Simulation summary

At the PBEsol ΔSCF on r²SCAN+rVV10 geometries level, a surface Zr atom (bonded to 7 O; 1.2 Å below the surface's top heavy atom; one of 3 alike) of hydroxylated monoclinic ZrO2(-111), with 4.5 bridging OH per nm² (remark: its lab check passed, but had no case like this; less sure for a transition metal in a compound) shows a core-level Zr 3d5/2 binding-energy shift (relative to the substrate's own line) of 0.43 eV.